We ran r2SCAN+rVV10 on ML WSSe (Se side down) contacted by NiTe$_{2}$ and found that its energy per unit area to separate the interface into unrelaxed slabs is 0.294 J/m^2, its height of the monolayer above the substrate surface is 3.58 angstrom, its contact work function is 4.65 eV and its sheet-induced vacuum level shift is 0.586 eV.
We ran r2SCAN+rVV10 on ML SnSe contacted by PtTe$_{2}$ and found that its energy per unit area to separate the interface into unrelaxed slabs is 0.383 J/m^2, its height of the monolayer above the substrate surface is 3.23 angstrom, its contact work function is 4.39 eV and its sheet-induced vacuum level shift is -0.124 eV.
We ran r2SCAN+rVV10 on ML PdS$_{2}$ contacted by Ta(110) (remark: the sheet didn't stay whole) and found that its energy per unit area to separate the interface into unrelaxed slabs is 6.17 J/m^2, its height of the monolayer above the substrate surface is 1.80 angstrom, its contact work function is 5.00 eV and its sheet-induced vacuum level shift is 0.495 eV.
When ML BiOBr contacted by Au(100) is calculated with r2SCAN+rVV10, the energy per unit area to separate the interface into unrelaxed slabs is 0.415 J/m^2, the height of the monolayer above the substrate surface is 2.98 angstrom, the contact work function is 5.14 eV and the sheet-induced vacuum level shift is -0.521 eV.